With rev-vdW-DF2, we obtain for a sheet of ordered Sn₀.₅Ge₀.₅Bi₂Te₄ (uniaxially strained in-plane by +3%, normal to a shortest lattice vector) an E_vac − E_VBM of 5.1 eV.
With PBEsol+U, we obtain for a sheet of NiV2O6 an E_vac − E_VBM of 6.7 eV.
Calculations on a sheet of BiSbTe₃ with PBE0@PBE (remark: doubtful: the step to a band edge, which was taken from another method's bands, may not hold here) yield an E_vac − E_VBM of 5.6 eV.
With DFT (LDA), we obtain for a sheet of HfS₂ (uniaxially strained by +4% along a shortest lattice vector, transverse dimensions unchanged) an E_vac − E_VBM of 6.7 eV.
With SCAN, we obtain for a sheet of CrI3 an E_vac − E_VBM of 6.0 eV.
Calculations on a sheet of Pb2Si4As3P3 with DFT-PBEsol (remark: doubtful) yield an E_vac − E_VBM of 5.3 eV.
Calculations on a sheet of ordered Bi₂Se₀.₅S₂.₅ with DFT-PBE (remark: doubtful) yield an E_vac − E_VBM of 6.4 eV.
With r2SCAN+D4, we obtain for a sheet of Sb2Te3 an E_vac − E_VBM of 5.1 eV.
With DFT-PBEsol, we obtain for a sheet of SnPb₃S₂Se₂ (remark: doubtful) an E_vac − E_VBM of 4.5 eV.
Calculations on a sheet of BN (+1.6% in-plane biaxial strain) with DFT-HSE06 yield an E_vac − E_VBM of 6.6 eV.
Calculations on a sheet of PdTaNbS6 (+6% uniaxial strain along a shortest lattice vector) with SCAN yield an E_vac − E_VBM of 6.1 eV.
With DFT-PBE, we obtain for a sheet of WSe₂ (-1% in-plane biaxial strain) an E_vac − E_VBM of 5.0 eV.
Calculations on a sheet of CoBr₂ with DFT-HSE06 yield an E_vac − E_VBM of 7.0 eV.
Calculations on a sheet of HfSn₃S₈ (-1% in-plane biaxial strain) with HSE06@PBE yield an E_vac − E_VBM of 7.3 eV.
Calculations on a sheet of ordered WS₁.₅Se₀.₅ (lattice fixed to that of Re₂S₃Se) with DFT-r2SCAN (remark: doubtful) yield an E_vac − E_VBM of 5.8 eV.
Calculations on a sheet of HfSn₂S₅Se (-2.4% in-plane biaxial strain) with DFT-PBEsol yield an E_vac − E_VBM of 5.9 eV.